Calculated properties

With rev-vdW-DF2, we obtain for the band of the Si-O stretch of OH bonded to Si (2 modes per cell) at the reacting site before the step Hf-O-H* + SiCl4 → Hf-O-SiCl3* + HCl (earlier: HfCl4 binds at O-H and loses Cl as HCl, then H2O replaces the grafted group's Cl with OH, releasing HCl (three times)) on (101) surface of α-cristobalite SiO₂ with 4.9 Q³ silanols/nm² (computational cell 1.6 nm² in area) (remark: not checked against measurements) an infrared intensity (per cell, field normal to the surface) of 100 km/mol.